* an N dangling bond (backed by two Si and one Al) near the interface of Si3N4 on the polar faces of Al0.25Ga0.75N, 1.2 Å into the amorphous Si3N4 from interface 1, the metal face, (0001), of Al0.25Ga0.75N against Si3N4, total charge +1, reaction: N-H + H on an anion → bare N + H2: HSE06 (remark: one path at one site in one model; an end point may not be fully relaxed; more than one step, with one saddle converged; a lower spin state wasn't relaxed; not checked against measurements) Ea,fwd 4.98 eV
* Si DB (back bonds: 2 Ge, 1 Si) near the HfO₂/SiO₂/Si₀.₇₅Ge₀.₂₅(001) interface (Si₀.₇₅Ge₀.₂₅ pseudomorphic to Si), 0.6 Å into the Si0.75Ge0.25 from interface 4, the lower (001) face of Si0.75Ge0.25 against SiO2, total charge 0, reaction: Si-H → bare Si + H on a nearby anion: HISS (remark: one path at one site in one model; the same calculation in HSE06 missed its lab check) Ea,fwd 2.48 eV
* interfacial Si dangling bond (O₂Si back-bonds) at the Si(110)/SiO₂ interface, 1.4 Å into the amorphous SiO2 from interface 1, total charge +1, reaction: Si-H + H in a bond of the channel → bare Si + H2: HISS (remark: one path at one site in one model; the same calculation in HSE06 missed its lab check) Ea,fwd 1.64 eV, reverse energy barrier 1.38 eV, total-energy change from initial to final state 0.26 eV
* an O vacancy near the interface of Al2O3 on GaN(0001), 1.1 Å into the amorphous Al2O3 from interface 2, the N face, (000-1), of GaN against Al2O3, total charge 0, reaction: among the atoms of the O vacancy + H2, a step that breaks O-Al, Al-O, Al-Al, Al-H and O-H and forms Al-O, Al-H, Al-H, Al-O, Al-H, Al-O and Al-H: r2SCAN (remark: one path at one site in one model; a more direct path may be much lower; the start differs between HSE06 and r2SCAN; not checked against measurements) Ea,fwd 0.32 eV
* ordinary In-O bond in the near-interface region of a-SiO₂ on a-InGaZnO₄, model 2, 0.4 Å into the amorphous SiO2 from interface 1, total charge 0, reaction: among the atoms of In-O + HCl, a step that breaks In-O, In-O and In-O and forms In-O, In-O, In-Cl and Zn-O: r2SCAN (remark: one path at one site in one model; a more direct path may be much lower; an end point may not be fully relaxed; may include a change elsewhere in the stack; not checked against measurements) Ea,fwd 0.58 eV, reverse energy barrier 0.56 eV
* Ge dangling bond with three Ge back-bonds in the near-interface region of Ge(001) covered by GeO₂, 1.5 Å into the Ge from interface 2, total charge +1, reaction: Ge-H + H on an anion → bare Ge + H2: r2SCAN (remark: one path at one site in one model; the reactants have a lower arrangement; not checked against measurements) Ea,fwd 0.86 eV, total-energy change from initial to final state 0.75 eV
* Si₂Ge≡Si• centre near the interface of SiO₂ on Si₀.₅Ge₀.₅(001) pseudomorphically strained to Si, 0.8 Å into the Si0.5Ge0.5 from interface 2, total charge 0, reaction: Si• + HF → Si-F + H: r2SCAN (remark: one path at one site in one model; the released atom ends up bonded, not free; not checked against measurements) Ea,fwd 1.22 eV, reverse energy barrier 2.09 eV, total-energy change from initial to final state -0.87 eV
* N vacancy near the interface of a SiO₂ layer on the polar faces of GaN, 1.3 Å into the GaN from interface 1, the Ga face, (0001), of GaN against SiO2, total charge +2, reaction: H in the N vacancy → the vacancy + H on a nearby anion: r2SCAN (remark: one path at one site in one model; not checked against measurements) Ea,fwd 1.30 eV, reverse energy barrier 1.72 eV, total-energy change from initial to final state -0.42 eV
* regular O atom near the a-Al₂O₃/a-InGaZn₄O₇ interface, 2.2 Å into the amorphous InGaZn4O7 from interface 1, total charge +1, reaction: O-H → H on another O, sought towards the channel's middle: HISS (remark: one path at one site in one model; not checked against measurements) Ea,fwd 0.25 eV, reverse energy barrier 1.12 eV, total-energy change from initial to final state -0.87 eV
* Si₂Ge≡Si• centre near the interface of SiO₂ on Si₀.₇₅Ge₀.₂₅(110) pseudomorphically strained to Si, 0.8 Å into the Si0.75Ge0.25 from interface 2, total charge 0, reaction: Si• + H2 → Si-H + H: LC-ωPBE (remark: one path at one site in one model; the released atom ends up bonded, not free; the same calculation in HSE06 missed its lab check) Ea,fwd 1.26 eV, reverse energy barrier 0.55 eV, total-energy change from initial to final state 0.71 eV
* near-interface O vacancy in a-SiO₂/β-Ga₂O₃(-201), 1.0 Å into the β-Ga2O3 from interface 1, total charge 0, reaction: the O vacancy + H2 → 2 H on its cations: r²SCAN+rVV10 (remark: one path at one site in one model; not checked against measurements) Ea,fwd 1.73 eV, reverse energy barrier 1.90 eV, total-energy change from initial to final state -0.16 eV
* dangling bond on an In atom bonded to two P and one O, close to the interface of In-terminated InP(001) with Al₂O₃, 0.5 Å into the InP from interface 1, the upper cation-terminated (001) face of InP against Al2O3, total charge 0, reaction: In• + H2 → In-H + H: RPBE (remark: one path at one site in one model; the released atom ends up bonded, not free; not checked against measurements) Ea,fwd 1.27 eV
* trivalent Si center back-bonded to two Si atoms and one O atom near the interface of Si(001)/SiO₂/HfO₂, 0.5 Å into the Si from interface 4, the lower (001) face of Si against SiO2, total charge 0, reaction: Si-F → bare Si + F in a nearby bond: HSE06 (remark: one path at one site in one model; the bonds that change differ from those named; not checked against measurements) Ea,fwd 2.76 eV, reverse energy barrier 0.76 eV, total-energy change from initial to final state 2.00 eV
* Si dangling bond with two N and one O back bonds near the Si(001)/Si₂N₂O interface, 3.5 Å into the amorphous Si2N2O from interface 1, total charge 0, reaction: Si• + HF → Si-F + H: RPBE (remark: one path at one site in one model; the released atom ends up bonded, not free; an end point may not be fully relaxed; not checked against measurements) Ea,fwd 0.88 eV, reverse energy barrier 1.43 eV, total-energy change from initial to final state -0.55 eV
* •Si≡N3 defect near the interface of Si₃N₄ on polar-face GaN, 1.0 Å into the amorphous Si3N4 from interface 2, the N face, (000-1), of GaN against Si3N4, total charge 0, reaction: Si-H + NH3 → Si-NH2 + H2: HSE06 (remark: one path at one site in one model; not checked against measurements) Ea,fwd 2.12 eV, reverse energy barrier 1.24 eV, total-energy change from initial to final state 0.88 eV
* a regular O atom near the interface of amorphous HfO2 on amorphous InGaZn4O7, 2.9 Å into the amorphous InGaZn4O7 from interface 2, total charge +1, reaction: O-H → H on another O, sought towards the channel's middle: HSE06 (remark: one path at one site in one model; the reactants have a lower arrangement; not checked against measurements) Ea,fwd 0.37 eV, total-energy change from initial to final state 0.21 eV
* V_O near the a-Al₂O₃/a-InGaZnO₄ interface, 1.2 Å into the amorphous Al2O3 from interface 1, total charge +2, reaction: H in the O vacancy + H on a nearby anion → the vacancy + H2: r2SCAN (remark: one path at one site in one model; may include a change elsewhere in the stack; not checked against measurements) Ea,fwd 1.10 eV, reverse energy barrier 0.05 eV, total-energy change from initial to final state 1.06 eV
* Si3≡C• dangling bond near the SiO₂/4H-SiC polar-face interfaces, model 3, 0.8 Å into the 4H-SiC from interface 2, the C face, (000-1), of 4H-SiC against SiO2, total charge 0, reaction: C-H → bare C + H in a nearby bond: RPBE (remark: one path at one site in one model; the bonds that change differ from those named; the same calculation in HSE06 missed its lab check) Ea,fwd 3.42 eV, reverse energy barrier 0.29 eV, total-energy change from initial to final state 3.13 eV
* O vacancy near the o-Hf₀.₅Zr₀.₅O₂(100)/a-SiO₂ interface, 5.0 Å into the amorphous SiO2 from interface 1, total charge +1, reaction: Si-H-Si → Si-Si + H on a nearby anion: r2SCAN (remark: one path at one site in one model; not checked against measurements) Ea,fwd 1.54 eV
* dangling bond on an In atom bonded to two As and one O, close to the interface of In-terminated InAs(001) with HfO₂, 0.3 Å into the InAs from interface 1, the upper cation-terminated (001) face of InAs against HfO2, total charge 0, reaction: In• + H2 → In-H + H: r²SCAN+rVV10 (remark: one path at one site in one model; the released atom ends up bonded, not free; an end point may not be fully relaxed; not checked against measurements) Ea,fwd 1.28 eV
* a regular O atom near the interface of amorphous HfO2 on amorphous In3GaZn2O8, 4.0 Å into the amorphous In3GaZn2O8 from interface 1, total charge +1, reaction: O-H → H on another O, sought towards the channel's middle: r2SCAN (remark: one path at one site in one model; not checked against measurements) Ea,fwd 0.22 eV
* regular Al-O bond near the interface of Al2O3 on Al0.25Ga0.75N(0001), 1.6 Å into the amorphous Al2O3 from interface 1, the Ga face, (0001), of Al0.25Ga0.75N against Al2O3, total charge 0, reaction: among the atoms of Al-O + H2O, a step that breaks Ga-O, O-Al, O-Al, Al-O and O-H and forms Ga-O, Al-O, O-H, O-Al, Al-O, Al-O and Al-O: r²SCAN+rVV10 (remark: one path at one site in one model; a more direct path may be much lower; more than one step, with one saddle converged; not checked against measurements) Ea,fwd 0.66 eV, reverse energy barrier 1.31 eV
* a Si dangling bond (backed by two N and one O) near the interface of Si4O5N2 on Si(001), 4.1 Å into the amorphous Si4O5N2 from interface 1, total charge 0, reaction: Si• + HCl → Si-Cl + H: LC-ωPBE (remark: one path at one site in one model; the released atom ends up bonded, not free; not checked against measurements) Ea,fwd 0.15 eV
* V_O near the a-HfO₂/a-In₂O₃ interface, 0.7 Å into the amorphous HfO2 from interface 2, total charge +1, reaction: H in the O vacancy → the vacancy + H on a nearby anion: r2SCAN (remark: one path at one site in one model; may include a change elsewhere in the stack; not checked against measurements) Ea,fwd 1.92 eV
* regular O atom near the a-HfO₂/a-InGaZnO₄ interface, 6.4 Å into the amorphous InGaZnO4 from interface 1, total charge +1, reaction: O-H → H on another O, sought towards the channel's middle: HISS (remark: one path at one site in one model; not checked against measurements) Ea,fwd 0.05 eV, reverse energy barrier 0.42 eV, total-energy change from initial to final state -0.36 eV
* near-interface O vacancy in a-Al₂O₃/β-Ga₂O₃(-201), 0.7 Å into the amorphous Al2O3 from interface 2, total charge +1, reaction: H in the O vacancy → the vacancy + H on a nearby anion: HSE06 (remark: one path at one site in one model; not checked against measurements) Ea,fwd 2.42 eV
* O vacancy near the interface of Hf₀.₅Zr₀.₅O₂/SiO₂ on the (001) surface of Si, 0.1 Å into the amorphous SiO2 from interface 2, the first interface of SiO2 with Hf0.5Zr0.5O2, total charge +2, reaction: H in the O vacancy + H on a nearby anion → the vacancy + H2: HISS (remark: one path at one site in one model; more than one step, with one saddle converged; not checked against measurements) Ea,fwd 0.43 eV, reverse energy barrier 1.30 eV
* V_O near the a-ZrO₂/a-SiO₂ interface, 1.2 Å into the amorphous ZrO2 from interface 1, total charge +1, reaction: H in the O vacancy → the vacancy + H on a nearby anion: r2SCAN (remark: one path at one site in one model; an end point may not be fully relaxed; may include a change elsewhere in the stack; more than one step, with one saddle converged; the path dips below its start; not checked against measurements) Ea,fwd 2.57 eV
* regular Al-O bond near the interface between a-Al₂O₃ and the bixbyite-structure In₂O₃(001) beneath it, 2.0 Å into the amorphous Al2O3 from interface 2, total charge 0, reaction: Al-O + H2 → Al-H + H-O: r2SCAN (remark: one path at one site in one model; may include a change elsewhere in the stack; an end point may not be fully relaxed; the path dips below its start; not checked against measurements) Ea,fwd 0.30 eV, total-energy change from initial to final state -0.27 eV
* Hf2=O• dangling bond near the a-HfO₂/1L WSe₂ interface, 1.2 Å into the amorphous HfO2 from interface 2, total charge 0, reaction: O-H → bare O + H on a nearby anion: HSE06+D3(BJ) (remark: one path at one site in one model; may include a change elsewhere in the stack; not checked against measurements) Ea,fwd 0.39 eV, reverse energy barrier 0.22 eV, total-energy change from initial to final state 0.16 eV
* a Ge dangling bond (backed by two Ge and one O) near the interface of Al2O3 on Ge(001), 0.3 Å into the Ge from interface 2, the lower (001) face of Ge against Al2O3, total charge 0, reaction: Ge• + H2O → Ge-OH + H: RPBE (remark: one path at one site in one model; the bonds that change differ from those named; the released atom ends up bonded, not free; a carrier stays in the bands, so the reacting atoms have another charge; not checked against measurements) Ea,fwd 1.44 eV, reverse energy barrier 1.19 eV, total-energy change from initial to final state 0.25 eV
* As3≡Ga• dangling bond near the HfO₂/GaAs(110) interface, 1.0 Å into the GaAs from interface 2, the lower (110) face of GaAs against HfO2, total charge 0, reaction: Ga• + H2 → Ga-H + H: RPBE (remark: one path at one site in one model; the released atom ends up bonded, not free; not checked against measurements) Ea,fwd 0.52 eV, reverse energy barrier 0.29 eV, total-energy change from initial to final state 0.23 eV